Within PBEsol, Ru4RhNi (space group P3m1) is found to have a mean atomic volume of 13.0 Å³ per atom.
Ag2CuSbTe4 (space group I-4, #82) was studied in PET-MAD-S 1.6 (machine-learned potential), where its bulk modulus equals 42 GPa.
MnRu4Si3 (space group I4/mmm) was studied in PBEsol, where its density of states N(E) averaged over approximately EF ± 0.4 eV equals 0.403 states/eV per atom, its GH equals 126.9 GPa, its isotropic Young's modulus in the Voigt–Reuss–Hill (VRH) scheme equals 329.3 GPa, its maximum zone-centre vibrational frequency of the computational cell equals 420.7 cm^-1, its maximum local spin moment equals 3.037 μB and its VRH Poisson's ratio equals 0.298.
NbMoSi3C5 (space group R3m, #160) was studied in SevenNet-l3i5 (machine-learned potential), where its GH equals 68.05 GPa, its isotropic Young's modulus in the Voigt–Reuss–Hill (VRH) scheme equals 183.3 GPa, its elastic tensor component C11 equals 341.1 GPa, its elastic tensor component C12 equals 146.5 GPa, its elastic tensor component C13 equals 121.6 GPa and its elastic tensor component C33 equals 337.7 GPa.
Within PBEsol, Pb5Sn2Se2Te5 (space group R3m) (remark: doubtful: the gap is so narrow that the bands may be inverted) is found to have a harmonic average of the effective mass of holes over crystal directions of 0.085 m_0.
Within PBEsol, TaMoCo5Rh (space group P4/mmm, #123) is found to have a density of states N(E) averaged over approximately EF ± 0.2 eV of 0.920 states/eV per atom, a GH of 156.9 GPa, an isotropic Young's modulus in the Voigt–Reuss–Hill (VRH) scheme of 397.6 GPa, an elastic tensor component C11 of 443.6 GPa, an elastic tensor component C12 of 212.2 GPa and an elastic tensor component C13 of 205.1 GPa.
HgSnZn2Te4 (space group C2/m) was studied in MACE-MPA-0 (machine-learned potential), where its lowest zone-centre optic mode frequency (negative when imaginary) equals 19.37 cm^-1.
Mg2Zn2S3Te (space group R3m) was studied in PET-OMat-S (machine-learned potential) (remark: without LO-TO splitting), where its highest Γ-point phonon frequency equals 370 cm^-1.